DFT (r2SCAN) predicts that Ag2Mg3Sc2 [No. 12] has a unscreened plasma energy of free electrons of 4.33 eV, a least unscreened plasma energy over polarisations of 4.01 eV, a lowest plasmon of 10.90 eV, a plasmonic quality −ε1/ε2 at 633 nm of 0.54, a sunlight absorbed by an opaque piece of 36 % and a daylight through a 10 nm film of 36 %.